First-principles data

Task: estimate the PBEsol result for Co₂Ag₂Ir₃ in Cm.
Answer: ΔHf 0.29 eV per atom

Q: What does mBJ give for AgAlTe2 in I-42d (+3% biaxial strain in the (100) plane, other dimensions held)?
A: The me* is 0.18 mₑ.